Simulation summary

[PBEsol] Nb2FeMn [Fm-3m]: density of electronic states g(E) within roughly 0.2 eV on either side of the Fermi level = 0.842 states/eV per atom, mean Fermi speed = 3.166 10⁵ m/s, degree of spin polarisation around EF = 52.00 %, G_Hill = 74.82 GPa, Young's modulus (Voigt–Reuss–Hill average) = 202.3 GPa, elastic stiffness coefficient c11 = 355.7 GPa
[TASK] Ga4AlP2Bi3 [R3m]: density of electronic states g(E) within roughly 0.2 eV on either side of the Fermi level = 0.038 states/eV per atom
[r²SCAN+SOC] SrCaPt2Ga2 [P-3m1]: density of electronic states g(E) within roughly 0.2 eV on either side of the Fermi level = 0.546 states/eV per atom
[r2SCAN] NbMoPt4 [Pmmm]: density of electronic states g(E) within roughly 0.2 eV on either side of the Fermi level = 0.560 states/eV per atom
[r2SCAN] RhPtNiAl3 [P3m1], -1.5% biaxial strain in the (0001) plane: density of electronic states g(E) within roughly 0.2 eV on either side of the Fermi level = 0.489 states/eV per atom, direction-averaged ωp = 6.329 eV, unscreened plasma energy in the basal plane = 6.290 eV, ωp ∥ c = 6.408 eV, directionally averaged resistivity–mean free path product = 8.785 10⁻¹⁶ Ω m², ρλ figure of merit for basal-plane transport = 8.968 10⁻¹⁶ Ω m²
[HSE06] SrCaPt2Ge6 [Amm2]: density of electronic states g(E) within roughly 0.2 eV on either side of the Fermi level = 0.275 states/eV per atom
[revTPSS] B4N2PAs [P3m1]: density of electronic states g(E) within roughly 0.2 eV on either side of the Fermi level = 0.072 states/eV per atom
[PBEsol] HfFeIrIn [F-43m]: density of electronic states g(E) within roughly 0.2 eV on either side of the Fermi level = 0.256 states/eV per atom, mean Fermi speed = 2.460 10⁵ m/s, G_Hill = 98.48 GPa, Young's modulus (Voigt–Reuss–Hill average) = 254.4 GPa, elastic stiffness coefficient c11 = 306.9 GPa, elastic stiffness coefficient c12 = 152.2 GPa
[HSE06] NiCu3In2 [P-3m1], +2.4% biaxial strain in the (10-10) plane: density of electronic states g(E) within roughly 0.2 eV on either side of the Fermi level = 0.255 states/eV per atom, average in-plane normal stress (+ tensile, − compressive) = 2.606 GPa
[rev-vdW-DF2] BaMg2Ge2 [I4/mmm]: density of electronic states g(E) within roughly 0.2 eV on either side of the Fermi level = 0.323 states/eV per atom
[HSE06] ordered Ga0.25In0.75As [P2/m], at 1.5 GPa: density of electronic states g(E) within roughly 0.2 eV on either side of the Fermi level = 0.269 states/eV per atom
[rSCAN] WZn7 [Fm-3m]: density of electronic states g(E) within roughly 0.2 eV on either side of the Fermi level = 0.240 states/eV per atom
[PBEsol] ordered Sn0.5Ge0.5 [R-3m], +2% biaxial strain in the (0001) plane: density of electronic states g(E) within roughly 0.2 eV on either side of the Fermi level = 0.190 states/eV per atom, mean Fermi speed = 4.952 10⁵ m/s, strain energy per atom = 6.010 meV atom⁻¹, average in-plane normal stress (+ tensile, − compressive) = 1.694 GPa
[HSE06] MoMgZn2 [P4/mmm], on the lattice of MoAgZn2: density of electronic states g(E) within roughly 0.2 eV on either side of the Fermi level = 0.413 states/eV per atom, mean Fermi speed = 5.866 10⁵ m/s
[OFR2] ordered YHg0.75Zn0.25 [P4/mmm], at 8 GPa: density of electronic states g(E) within roughly 0.2 eV on either side of the Fermi level = 0.896 states/eV per atom
[WC] AgIBr6 [Fm-3m]: density of electronic states g(E) within roughly 0.2 eV on either side of the Fermi level = 0.408 states/eV per atom